DFT results

pristine Ru(0001), (cyclopentadienyl)tris(dimethylamido)hafnium adsorbed on a full inhibitor layer of ethanethiol (bound by EtSH → C2H5S* + ½ H2; 6.3 per nm²), cell footprint 1.57 nm², gas pressure set to 10 Pa
functional: transition-state theory on optB88-vdW//r²SCAN+rVV10
remark: not checked against measurements; with estimated vibrations
log10 of the equilibrium fractional coverage by the intact molecule, ignoring reactions (250 °C): -8.4

RhAl in Pm-3m, free-standing 1.05 nm thick (110) film, 5 atomic layers, with 8 O atoms/nm² adsorbed in an ordered layer on the top face
functional: RPBE on rescaled r²SCAN geometries
density of states at the Fermi level (per atom of the conductor): 0.380 states/(eV atom)

amorphous phase of In-Ga-Zn-O with 5:1:6 cation stoichiometry, H atom (neighbours In at 1.80 Å (which has 4 O), Zn at 1.90 Å (4 O); nearest O at 2.42 and 2.49 Å) at an O vacancy holding one H (charge +1; as H on metal; the missing O was bonded to 2 In and 2 Zn; nearest metals Zn at 2.0 Å, In at 2.3 Å, Zn at 2.4 Å, In at 2.5 Å and Zn at 2.9 Å)
functional: LAK on r²SCAN geometries
remark: such values missed their lab check, which had only other elements; a learned potential made the glass
quadrupole coupling C_Q of ²H: 0.047 MHz
field-gradient asymmetry η: 0.53

4H-carborundum, nearest-neighbor C(i)–Mg(Si) pair, 4H polytype, charge 0, C1 symmetry, local vibrational mode: the 2nd highest of 2, an asymmetric Si-C-Si stretch, in a phonon gap
functional: HSE06 at r²SCAN's lattice
remark: its lab check passed, but had no case like this; the structure may be metastable in r2SCAN
harmonic wavenumber: 682 cm-1